DFT results

Compound  Symmetry  Case  Method  Remark  Formation energy from the elements [eV/atom]
orthorhombic BaFeNiP2  F222  -  r2SCAN meta-GGA  -  -0.87
orthorhombic Ba3Mn2O7  Imm2  -  GGA-PBEsol  -  -2.41
orthorhombic Sr2LiAuIn4  Amm2  -  r²SCAN+SOC  doubtful: it includes the strain energy of another functional's geometry  -0.54
monoclinic C6H18Si2S  C2/c  -  SG4  doubtful: it includes the strain energy of another functional's geometry  -0.24
ScTiPbN  P-6m2  -  r2SCAN meta-GGA  -  -1.18
monoclinic Ta2InSe2S2  Cc  ordered Cc structure with 57% unlike-atom pairs  r2SCAN meta-GGA  -  -0.97
LaSnO  P4/nmm  -  r2SCAN meta-GGA  -  -2.36
trigonal InGeO3  P-31m  -  GGA-PBEsol  -  -1.57